r2SCAN predicts that RuLu2C2 (#62) has a density ρ of 10.56 g/cc, a decomposition energy ΔEd (compound minus competing phases) of -5 meV/atom, a cohesive energy Ec of 6.52 eV per atom and a total DOS at the Fermi energy of 0.67 per eV per atom.
r2SCAN predicts that ZnNaN (#67) has a density ρ of 3.78 g/cc and a cohesive energy Ec of 2.53 eV per atom.
r2SCAN gives K2PdH4 (I4/mmm) a density ρ of 2.42 g/cc, a decomposition energy ΔEd (compound minus competing phases) of -42 meV/atom and a cohesive energy Ec of 2.52 eV per atom.
r2SCAN gives Ni2SnP (Pnma) a density ρ of 7.65 g/cc, a cohesive energy Ec of 4.38 eV per atom and a total DOS at the Fermi energy of 0.30 per eV per atom.
r2SCAN gives orthorhombic perovskite ZrSrO3 (#62) a density ρ of 5.42 g/cc, a decomposition energy ΔEd (compound minus competing phases) of -38 meV/atom and a cohesive energy Ec of 6.79 eV per atom. When it is measured, the density is 5.48 g/cm³.
r2SCAN gives LiCuMnS2 (Fdd2) a density ρ of 3.56 g/cc, a decomposition energy ΔEd (compound minus competing phases) of 27 meV/atom and a cohesive energy Ec of 3.86 eV per atom.
r2SCAN gives WTaB2 (#38) a density ρ of 14.91 g/cc, a decomposition energy ΔEd (compound minus competing phases) of -7 meV/atom, a cohesive energy Ec of 7.72 eV per atom and a total DOS at the Fermi energy of 0.33 per eV per atom.
r2SCAN+rVV10 gives CdMg3Ca2As4 (#156) a density ρ of 4.04 g/cc, a decomposition energy ΔEd (compound minus competing phases) of -3 meV/atom and a cohesive energy Ec of 3.38 eV per atom.
r2SCAN+rVV10 gives AgGaSiSe4 (Pc) a density ρ of 5.13 g/cc, a decomposition energy ΔEd (compound minus competing phases) of -4 meV/atom and a cohesive energy Ec of 3.63 eV per atom. Measurements on AgGaSiSe4 (orthorhombic) find a density of 5.003 g/cm³ (180 K, calculated from X-ray cell).
r2SCAN+U+rVV10 gives MnNdO3 (#62) a density ρ of 6.88 g/cc, a decomposition energy ΔEd (compound minus competing phases) of -60 meV/atom and a total DOS at the Fermi energy of 0.03 per eV per atom.
r2SCAN predicts that Zn6Na2O7 (#12) has a density ρ of 4.98 g/cc, a decomposition energy ΔEd (compound minus competing phases) of 50 meV/atom and a cohesive energy Ec of 3.62 eV per atom.
r2SCAN+rVV10 gives AlRa2SeBr5 (#9) a density ρ of 5.03 g/cc, a decomposition energy ΔEd (compound minus competing phases) of 86 meV/atom and a cohesive energy Ec of 3.87 eV per atom.
r2SCAN predicts that NdO2H2Cl (#11) has a density ρ of 4.66 g/cc and a decomposition energy ΔEd (compound minus competing phases) of -55 meV/atom.
r2SCAN+rVV10 gives half-Heusler BiPtLa a density ρ of 10.96 g/cc, a decomposition energy ΔEd (compound minus competing phases) of -56 meV/atom, a cohesive energy Ec of 5.45 eV per atom and a total DOS at the Fermi energy of 0.00 per eV per atom.
r2SCAN+rVV10 gives Au3SBr (#160) a density ρ of 9.37 g/cc, a decomposition energy ΔEd (compound minus competing phases) of 129 meV/atom and a cohesive energy Ec of 3.15 eV per atom.
r2SCAN+rVV10 predicts that MnAg2Se2 (#164) has a density ρ of 6.95 g/cc, a decomposition energy ΔEd (compound minus competing phases) of 75 meV/atom, a cohesive energy Ec of 3.41 eV per atom and a total DOS at the Fermi energy of 0.00 per eV per atom.
PBE predicts that high-temperature BaSiO3 has a density ρ of 4.28 g/cc and a cohesive energy Ec of 6.13 eV per atom. Measurements on it find a density of 4.399 g/cm³ (orthorhombic, 298 K).
r2SCAN gives Re7Zr4Si6 (#229) (NSP calculation) a density ρ of 11.39 g/cc, a cohesive energy Ec of 6.61 eV per atom and a total DOS at the Fermi energy of 0.75 per eV per atom.
r2SCAN predicts that Hf2Os4Ir2B (P4/mmm) has a density ρ of 19.26 g/cc, a decomposition energy ΔEd (compound minus competing phases) of 86 meV/atom, a cohesive energy Ec of 7.80 eV per atom and a total DOS at the Fermi energy of 0.62 per eV per atom.
rev-vdW-DF2 predicts that SbI (#12) has a density ρ of 5.41 g/cc and a decomposition energy ΔEd (compound minus competing phases) of 30 meV/atom.
PBE predicts that RuO2 (P42/mnm) has a density ρ of 6.93 g/cc, a decomposition energy ΔEd (compound minus competing phases) of -422 meV/atom, a cohesive energy Ec of 5.36 eV per atom and a total DOS at the Fermi energy of 0.59 per eV per atom. Experiment gives it a density of 6970 kg/m³ (tetragonal, 298 K) and a cohesive energy of 5.02 eV per atom (heats of formation).
r2SCAN predicts that ScTl2KF6 (#148) has a density ρ of 5.56 g/cc, a decomposition energy ΔEd (compound minus competing phases) of -7 meV/atom and a cohesive energy Ec of 4.54 eV per atom.
r2SCAN predicts that ZnCsBrCl3 (#1) has a density ρ of 2.97 g/cc, a decomposition energy ΔEd (compound minus competing phases) of 22 meV/atom and a cohesive energy Ec of 2.69 eV per atom.
r2SCAN gives PbMgRb2 (#129) a density ρ of 3.43 g/cc, a cohesive energy Ec of 1.69 eV per atom and a total DOS at the Fermi energy of 0.78 per eV per atom.
r2SCAN gives MnLaH3 (#123) a density ρ of 5.90 g/cc, a decomposition energy ΔEd (compound minus competing phases) of 235 meV/atom, a cohesive energy Ec of 3.15 eV per atom and a total DOS at the Fermi energy of 0.47 per eV per atom.
r2SCAN gives Zr3NbO8 (I-42m) a density ρ of 6.09 g/cc, a decomposition energy ΔEd (compound minus competing phases) of 61 meV/atom and a cohesive energy Ec of 7.30 eV per atom.
r2SCAN predicts that LiAuF6 (P21/c) has a density ρ of 5.23 g/cc, a decomposition energy ΔEd (compound minus competing phases) of 7 meV/atom and a cohesive energy Ec of 2.91 eV per atom.
r2SCAN gives Ca2SrH4Te (#156) a density ρ of 3.19 g/cc, a decomposition energy ΔEd (compound minus competing phases) of 210 meV/atom and a cohesive energy Ec of 3.00 eV per atom.
r2SCAN+rVV10 predicts that CdLi2Cl4 (#5) has a density ρ of 2.92 g/cc and a cohesive energy Ec of 3.19 eV per atom.
PBE predicts that Zr5Ta3C7 (Cm) has a density ρ of 9.21 g/cc, a decomposition energy ΔEd (compound minus competing phases) of 15 meV/atom, a cohesive energy Ec of 8.14 eV per atom and a total DOS at the Fermi energy of 0.25 per eV per atom.
r2SCAN gives RbLiF2 (C2/c) a density ρ of 3.48 g/cc, a decomposition energy ΔEd (compound minus competing phases) of 4 meV/atom and a cohesive energy Ec of 4.04 eV per atom.
r2SCAN predicts that Co3Sc2Si (#194) has a density ρ of 5.90 g/cc, a decomposition energy ΔEd (compound minus competing phases) of 15 meV/atom, a cohesive energy Ec of 5.00 eV per atom and a total DOS at the Fermi energy of 0.68 per eV per atom.